DFT results

| compound | space group | case | theory | volume per atom [Å3/atom] |
|---|---|---|---|---|
| Sc₃InN₄ | I4/mmm | [001] axis strained uniaxially by +2% | r²SCAN | 11.9 |